With DFT-r2SCAN, we obtain for CdHg₂Te₃ [P3m1] an a-axis length of 4.649 Å and a c-axis length of 11.37 Å. Calculations on the (10-10) surface of wurtzite AlP [P63mc] (13.5 Å film) with DFT-PBE yield a conduction band minimum below the vacuum level of 3.92 eV. Calculations on a lead dopant on a bismuth site in a sheet of BiSbTe₃ (1 of 4 replaced) with DFT-r2SCAN yield a workfunction of 5.19 eV. Calculations on Al₂As₈Ga₅In [Cm] with DFT-r2SCAN yield a mass density of 4.944 g/cm3, a mean nearest-neighbour distance of 2.461 Å, an a-axis length of 13.42 Å, a unit-cell edge length b of 4.048 Å, a c-axis length of 14.03 Å and a lattice angle β of the conventional cell of 100.0 deg.